Calculated properties

Bi migration by the vacancy mechanism in Ni2Si (space group Pnma) (starting from Bi on Ni's site and a vacancy of Ni, whose lowest pair has Bi moved to Si's site, axes b < a < c) was studied in PBEsol on r2SCAN geometries (remark: not checked against measurements; an upper bound; activation energies built on it missed their lab check), where its diffusion barrier along [010] equals 2.15 eV, its Em (3D), upper bound equals 2.42 eV and its highest transition-state energy among the impurity hops, referenced to the ground-state impurity–vacancy complex equals 1.37 eV.

Sb diffusion via vacancies in cubic HfC (space group No. 225) (on Hf's site, paired with a vacancy of Hf) was studied in DFT-r2SCAN (remark: not checked against measurements; a lower path may be missing; activation energies built on it missed their lab check), where its activation energy for migration in three dimensions equals 5.33 eV and its highest transition-state energy among the impurity hops, referenced to the ground-state impurity–vacancy complex equals 2.75 eV.

Within RPBE on r2SCAN geometries, Re_i diffusion in hexagonal TiB2 (space group No. 191) (remark: not checked against measurements) is found to have an in-plane migration barrier, (001) plane of 0.81 eV, an activation energy for migration in three dimensions of 1.57 eV, a ΔE (true interstitial − most stable form, on a host atom's site) of 0.32 eV and a direct interstitial hopping barrier (no intermediate substitutional configuration) of 0.49 eV.

Within optB86b-vdW on r2SCAN geometries, Rh diffusion via vacancies in cubic CoSi2 (space group No. 225) (starting from Rh on Si's site and a vacancy of Si, whose lowest pair has Rh moved to Co's site) (remark: not checked against measurements; an upper bound; a lower path may be missing; activation energies built on it missed their lab check) is found to have an activation energy for migration in three dimensions of 1.96 eV and a highest transition-state energy among the impurity hops, referenced to the ground-state impurity–vacancy complex of 1.54 eV.

Within DFT-r2SCAN, diffusion of the Al self-interstitial along the coincidence interface of RuAl(110) with O-terminated α-quartz SiO2(0001) (matched at 10:6 surface cells, rotated by 0°, SiO2 strained by 1.1% and -1%) (remark: this method missed its lab check; an idealized interface; the host has moments that may be an artifact; not relaxed in its magnetic state; the interface was relaxed in a higher electronic state) is found to have a migration energy barrier in the [001] direction of 2.05 eV and a migration energy barrier in the [1-10] direction of 1.86 eV.

Within DFT-r2SCAN, Re diffusion via vacancies in hexagonal NbB2 (space group No. 191) (on Nb's site, paired with a vacancy of Nb) (remark: not checked against measurements; the ideal crystal is unstable in this method; activation energies built on it missed their lab check) is found to have an in-plane migration barrier, (001) plane of 5.03 eV, an Em (3D), upper bound of 7.81 eV and a highest transition-state energy among the impurity hops, referenced to the ground-state impurity–vacancy complex of 4.10 eV.

diffusion of the N vacancy along the Σ5 (310)[001] symmetric tilt grain boundary in rock-salt TiN was studied in DFT-r2SCAN (remark: not checked against measurements), where its migration energy barrier in the [001] direction equals 2.56 eV, its migration energy barrier in the [1-30] direction equals 2.51 eV, its lowest-direction migration energy relative to bulk equals -1.27 eV and its migration barrier in the easiest direction minus the bulk's, plus the segregation energy equals -1.63 eV.

Within RPBE on r2SCAN geometries, Cd_i diffusion in orthorhombic ZrSi2 (space group No. 63) (axes c < a < b) (remark: not checked against measurements) is found to have a diffusion barrier along [001] of 1.02 eV, an in-plane migration barrier, (010) plane of 1.06 eV, an Em (3D), upper bound of 3.14 eV and a transition-state solution energy of Cd, highest saddle, vs. elemental bulk Cd of 4.85 eV.